According to DFT-r2SCAN, a Ga atom (bonded to 4 O and 1 H; to 4 O without the defect; 2.00 Å from the defect) at interstitial H (charge -1; as H on metal; nearest metals Ga at 1.6 Å, Ga at 2.0 Å, Ga at 2.8 Å, Zn at 3.3 Å and In at 3.4 Å) in amorphous InGaZnO4 of low density (4.75 g/cm³) (remark: not checked against measurements; a learned potential made the glass; usually not the lowest form at this charge; without the cell's charged background, about 0.2 eV higher per unit of positive charge; with the core hole its sign may differ) has an initial-state Ga 1s binding energy relative to the average for gallium in the defect-free film of 0.30 eV and an initial-state Ga 1s core-level binding energy shift relative to the same atom in the defect-free structure of 0.07 eV.